First-principles data

Q: What does r²SCAN give for La$_8$Ir$_4$In [C2/m, monoclinic]?
A: The intraband plasma frequency is 2.18 eV, the root-mean-square Fermi velocity is 2.62 ×10⁵ m/s, the ρλ is 29.1 ×10⁻¹⁶ Ω m², the lowest Drude plasma frequency is 1.79 eV, the maximum Drude plasma frequency is 2.64 eV and the best-axis ρλ is 20.9 ×10⁻¹⁶ Ω m².

Q: What does r²SCAN give for SrF [Fddd]?
A: The intraband plasma frequency is 1.62 eV, the root-mean-square Fermi velocity is 3.05 ×10⁵ m/s, the ρλ is 59.3 ×10⁻¹⁶ Ω m², the lowest Drude plasma frequency is 1.32 eV, the maximum Drude plasma frequency is 1.86 eV and the best-axis ρλ is 47.7 ×10⁻¹⁶ Ω m².